SiC [F-43m], P on C's site at the C core of the 90° Shockley partial, Burgers vector 1/6⟨112⟩, line along ⟨110⟩, glide plane (111), core structure: glide set, with the double-period reconstruction, one defect per 12.3 Å of line / HSE06 on r2SCAN geometries (remark: the same calculation in r2SCAN missed its lab check in Si) / Eb to the dislocation (q = +1, Eb > 0 attractive): 1.79 eV
GaAs [#216], interstitial H at the As-core 90° Lomer dislocation, Burgers vector 1/2⟨110⟩, line along ⟨110⟩, glide plane (001), core structure: 5/7 ring, one defect per 16.0 Å of line / DFT (r2SCAN) (remark: this method missed its lab check in Si; may be much too strong, as the cell's other dislocations add to the shear; the clean dislocation would itself be charged; includes the potential of a charged line, which depends on the cell; the crystal between the cell's cores is strongly sheared) / defect–dislocation binding energy (>0 attractive), Fermi level 47% up the band gap, core charge -1, bulk charge +1: 0.93 eV
InP [F-43m], Be on In's site at the perfect screw dislocation, Burgers vector 1/2⟨110⟩, line along ⟨110⟩, core structure: glide set, reconstructed with a double period, one defect per 16.7 Å of line / HSE06 on r2SCAN geometries (remark: the same calculation in r2SCAN missed its lab check in Si) / binding energy to the dislocation (positive = attractive) for a mid-gap Fermi level, charge state +1 at the core and -1 in the bulk: 0.83 eV / Eb to the dislocation (q = -1, Eb > 0 attractive): 0.22 eV
Si [#227], palladium replacing silicon at the Shockley partial of 90° character, Burgers vector 1/6⟨112⟩, line along ⟨110⟩, glide plane (111), core structure: glide set, with the double-period reconstruction, one defect per 15.4 Å of line / DFT (r2SCAN) (remark: this method missed its lab check) / Eb to the dislocation (Eb > 0 attractive), EF − E_VBM = 0.07 eV: 1.02 eV / Eb to the dislocation (Eb > 0 attractive), EF − E_VBM = 0.59 eV: 1.19 eV
AlAs [#216], Cu interstitial at the Al-core 90° Shockley partial dislocation, Burgers vector 1/6⟨112⟩, line along ⟨110⟩, glide plane (111), core structure: glide set, with the double-period reconstruction, one defect per 16.1 Å of line / DFT (r2SCAN) (remark: this method missed its lab check in Si; includes the potential of a charged line, which depends on the cell) / Eb to the dislocation (q = +1, Eb > 0 attractive): 1.04 eV
Ge [#227], Si_Ge at the perfect screw dislocation, Burgers vector 1/2⟨110⟩, line along ⟨110⟩, core structure: glide set, reconstructed with a double period, one defect per 16.1 Å of line / HSE06 on r2SCAN geometries (remark: the same calculation in r2SCAN missed its lab check in Si; an electronic state is unsure) / Eb to the dislocation (Eb > 0 attractive), EF − E_VBM = 0.17 eV: 0.02 eV / Eb to the dislocation (Eb > 0 attractive), EF − E_VBM = 0.42 eV: 0.02 eV
GaP [F-43m], C on P's site at the P core of the Lomer edge dislocation, Burgers vector 1/2⟨110⟩, line along ⟨110⟩, glide plane (001), core structure: 5/7 ring, one defect per 15.4 Å of line / DFT (r2SCAN) (remark: this method missed its lab check in Si; includes the potential of a charged line, which depends on the cell; the crystal between the cell's cores is strongly sheared) / Eb to the dislocation (q = -1, Eb > 0 attractive): 1.30 eV